Calculated properties

## Cr1 Ge1 Te3, Ga incorporated on the Cr sublattice (GaCr) in a sheet, 1 in 6
hybrid DFT (HSE06) results
electron affinity χ: 4.34 eV

## ordered InP$_{0.25}$Sb$_{0.75}$ (P$\bar{4}$m2), neutral Sb on the In site (SbIn) (next to 2 P and 2 Sb), 32-atom cell, from the pure elements
DFT (LDA) results
remark: doubtful: it includes the strain energy of another functional's geometry
formation enthalpy: 1.38 eV

## ordered Mg$_{0.5}$Zn$_{0.5}$Se (P4/mmm)
optB88-vdW results
energy of mixing ΔE$_{mix}$ (reference states: MgSe and ZnSe, both in space group Fm$\bar{3}$m): 14.09 meV/atom

## Ba3 K3 Rb2 (Pmma), neutral missing Rb atom (VRb) (14-fold site), 32-atom cell
PBE+D3 results
electronic density of states near the Fermi level (within about 0.4 eV): 1.155 states/eV per atom

## Al1 Mn2 Sb1 (P2$_{1}$), (100) slab, 4.9 Å film
DFT (PBE) results
electronic density of states near the Fermi level (within about 0.2 eV): 0.786 states/eV per atom
spin polarization near the Fermi level: -33.85 %
largest local spin magnetic moment μ$_{spin}$: 3.276 μ_B

## Mg3 Sn1 (P6$_{3}$/mmc), (0001) slab, 7.7 Å film
MACE-MPA-0 (machine-learned potential) results
surface energy γ: 0.47 J m-2

## 1T'-molybdenum ditelluride, isolated sheet, 1 layer
PBE+D3(BJ) results
cleavage energy: 0.58 J m-2

## Zn4TiSiO8 (F-43m)
rigid-ion Morse (force field) results
V/N: 10.0 Å^3/atom

## Pb3 S2 Se1 (P$\bar{3}$m1), (11$\bar{2}$0) slab, 4.2 Å film
DFT (LDA) results
surface energy γ: 0.34 J m-2

## MgZnO2 (P3m1), neutral Mg vacancy, under -1% of biaxial strain in the (0001) plane, 36-atom cell
WC results
cell spin magnetic moment: 2 μ_B
largest local spin magnetic moment μ$_{spin}$: 0.324 μ_B

## bcc molybdenum, Au at a substitutional site (AuMo), 1 in 32
DFT (PBE) results
remark: doubtful
substitution energy: 1.25 eV

## Co3 Ni2 Si10 (C2/m), Zn incorporated on the Si sublattice (ZnSi) (site 5 of 5), 1 in 30
DFT (r2SCAN) results
electronic density of states near the Fermi level (within about 0.4 eV): 0.229 states/eV per atom